Simulation summary

r2SCAN+rVV10 gives RbSSe2Sn in P-1 an energy above the ground-state hull of 2 meV/atom, a cohesive energy of 3.36 eV per atom, a ρ<sub>calc</sub> of 4.35 g cm⁻³ and a formation energy E<sub>f</sub> calculated with spin–orbit coupling (SOC) of -0.806 eV per atom.
DFT-r2SCAN gives RhAg<sub>2</sub>Zn<sub>5</sub> in No. 139 a shear modulus μ of 45.8 GPa, a Young's modulus of 122 GPa, a Poisson ratio (ν) of 0.34, a ρ<sub>calc</sub> of 9.24 g cm⁻³, a bulk modulus −V(∂P/∂V) of 125 GPa and a universal elastic anisotropy index of 1.6.
DFT-HSE06 gives C<sub>10</sub>H<sub>19</sub>NO in No. 4 a computed bandgap of 6.4 eV.
DFT-r2SCAN predicts that Sr<sub>3</sub>Ni<sub>2</sub>Al<sub>7</sub> in No. 166 has a minimum Ni–Al interatomic distance of 2.45 Å, an Al–Al nearest-neighbor distance of 2.85 Å, a minimum Sr–Ni interatomic distance of 3.30 Å and a minimum Sr–Al interatomic distance of 3.35 Å.
DFT-r2SCAN gives Sc<sub>2</sub>TiAgN in No. 123 a formation energy of -0.9 eV per atom.
GW (G₀W₀@r2SCAN) predicts that ZnCr<sub>2</sub>O<sub>4</sub> (zinc chromite) in No. 227 has a computed bandgap of 3.9 eV.
DFT-r2SCAN gives Y3Au4Zn4 in Immm a D(E<sub>F</sub>) with spin-orbit interaction of 0.50 per eV per atom.
r2SCAN+rVV10 shifted to the HSE06 gap predicts that K2CuP3S9 in P21/c has a direct absorption edge (α = 1 μm⁻¹) of 3.24 eV, a computed optical absorption onset relative to E<sub>g</sub> of 0.28 eV, a direct absorption edge (α = 10 μm⁻¹) of 4.02 eV, a coefficient of direct absorption for 589 nm light of 0.00 per μm and an ideal PCE at 0.5 μm absorber thickness (direct transitions only) of 2.6 %.